* Cs2Tl2TeSe2 (C2/m, monoclinic): r2SCAN + spin-orbit coupling valence-band spin splitting 0.00 meV, spin-splitting coefficient αVB 0.00 eV Å, SOC-induced conduction-band spin splitting 0.00 meV, conduction-band spin-splitting constant α 0.00 eV Å
* AuSbTe (C2/c, monoclinic): r2SCAN + spin-orbit coupling valence-band spin splitting 0.00 meV, spin-splitting coefficient αVB 0.00 eV Å, SOC-induced conduction-band spin splitting 0.00 meV, conduction-band spin-splitting constant α 0.00 eV Å
* C16H15FN2Pd (C2/c, monoclinic): r2SCAN + spin-orbit coupling valence-band spin splitting 0.00 meV, spin-splitting coefficient αVB 0.00 eV Å, SOC-induced conduction-band spin splitting 0.00 meV, conduction-band spin-splitting constant α 0.00 eV Å
* ZnTeO4 (P2/c, monoclinic): r2SCAN + spin-orbit coupling valence-band spin splitting 0.00 meV, spin-splitting coefficient αVB 0.00 eV Å, SOC-induced conduction-band spin splitting 0.00 meV, conduction-band spin-splitting constant α 0.00 eV Å
* rubidium copper tantalum selenide (Rb2CuTaSe4) (Fddd, orthorhombic): r2SCAN + spin-orbit coupling valence-band spin splitting 0.00 meV, spin-splitting coefficient αVB 0.00 eV Å, SOC-induced conduction-band spin splitting 0.00 meV, conduction-band spin-splitting constant α 0.00 eV Å
* Zn3AsI3 (Pm, monoclinic): r2SCAN + spin-orbit coupling valence-band spin splitting 6 meV, spin-splitting coefficient αVB 0.36 eV Å, SOC-induced conduction-band spin splitting 3 meV, conduction-band spin-splitting constant α 0.26 eV Å
* C26H28N6 (P-1, triclinic): r2SCAN + spin-orbit coupling valence-band spin splitting 0.00 meV, spin-splitting coefficient αVB 0.00 eV Å, SOC-induced conduction-band spin splitting 0.00 meV, conduction-band spin-splitting constant α 0.00 eV Å
* Ca2Al2SiO7 (P21): r2SCAN + spin-orbit coupling valence-band spin splitting 0.00 meV, SOC-induced conduction-band spin splitting 0.00 meV
* ZnTi2O2(PO4)2 (Fdd2, orthorhombic): r2SCAN + spin-orbit coupling valence-band spin splitting 0.00 meV, SOC-induced conduction-band spin splitting 0.00 meV
* CsMgInAs2 (C2/m): r2SCAN + spin-orbit coupling valence-band spin splitting 0.00 meV, spin-splitting coefficient αVB 0.00 eV Å, SOC-induced conduction-band spin splitting 0.00 meV, conduction-band spin-splitting constant α 0.00 eV Å
* Cs2BaAs2O6 (C2/m): r2SCAN + spin-orbit coupling valence-band spin splitting 0.00 meV, spin-splitting coefficient αVB 0.00 eV Å, SOC-induced conduction-band spin splitting 0.00 meV, conduction-band spin-splitting constant α 0.00 eV Å
* C16H24AgKN4O12 (I4/m): r2SCAN + spin-orbit coupling valence-band spin splitting 0.00 meV, spin-splitting coefficient αVB 0.00 eV Å, SOC-induced conduction-band spin splitting 0.00 meV, conduction-band spin-splitting constant α 0.00 eV Å